DFT results

We ran GGA-PBEsol on PbGe3Si2N8 (R3m) and found that its long-wavelength refractive index (mean over directions) is 2.718.

We ran r²SCAN on BaAl2C2 (P-3m1) (constrained to the SrAl2C2 lattice) and found that its mean distance to the nearest neighbour is 2.221 Å and its mean distance from the Ba site to its 18 nearest neighbours is 3.204 Å.

We ran rVV10 on W4STe7 (P3m1) and found that its volume is 25.5 Å³ per atom.

When Ca2Rh3Cu2B4 (Fmmm) is calculated with GGA-PBEsol, the bulk modulus is 146 GPa.